First-principles data

C₃OSc₈ (space group R3̄m), neutral carbon self-interstitial, 48-site supercell, all Δμ = 0 relative to the elemental phases
functional: optB86b-vdW
remark: doubtful: it includes the strain energy of another functional's geometry
ΔE_f: -1.67 eV

Pt7Ag5 (space group P2/m), neutral Pt-on-Ag antisite (next to 8 Ag and 4 Pt), 24-atom cell, Pt-rich
functional: DFT-r2SCAN
ΔE_f: 0.19 eV